* HfV2NiSi2 (space group R-3m): r²SCAN heat of formation -0.10 eV per atom
* Fe3 Pt1 Si4 (space group #146): r²SCAN heat of formation -0.31 eV per atom
* Ba2Ag3Se2P2 (space group I4/mmm): r²SCAN heat of formation -0.68 eV per atom
* As7 B1 Ga6 (space group #160): GGA-PBEsol heat of formation -0.18 eV per atom